formula, system, method, remark, result
a free-standing (001) film of 6 cation layers cut from tetragonal (P42/nmc) Hf0.5Zr0.5O2, "indexed on a 3.6 × 3.6 × 5.2 Å cell, Hf and Zr in alternate planes, with 2 × (O added as a peroxide) on each face per 26 Å² cell", r2SCAN+rVV10, not checked against measurements; the k-mesh can miss a band edge, "electron affinity (from the bulk band edge, mean of both faces) 4.59 eV"
anatase titanium dioxide, "point defect Ar_{i}, chemical potentials referenced to the elemental phases", HSE06, a lower state may be missing; the guest may have taken a host atom's site; not checked against measurements, formation energy with Fermi level in mid gap 5.37 eV; most stable charge with Fermi level in mid gap 2 e; formation energy with Fermi level at valence band top (charge +2) 1.68 eV